DFT results

formula, symmetry, method, remark, electron effective mass m* [m₀]
Cs2Ca2AsSb, P4mm, mBEEF, -, 0.27
trigonal ZnCd₃At₈, P3̄m1, r²SCAN+D3(BJ), -, 0.14
monoclinic Cd₂Hg₂SSe₂Te, C2, HISS+SOC, -, 0.08
cubic MgTiIrGa, F4̄3m, DFT-r2SCAN, doubtful, 1.32
tetragonal LiRbNa₂S₂, P4mm, MS2, -, 0.36
Mg3ZnSi2O8, R-3m, v2-sregTM, -, 0.37
rhombohedral InAlO₃, R3m, HLE17, -, 0.32
Na2LiOCl, P4/mmm, DFT-r2SCAN, -, 0.42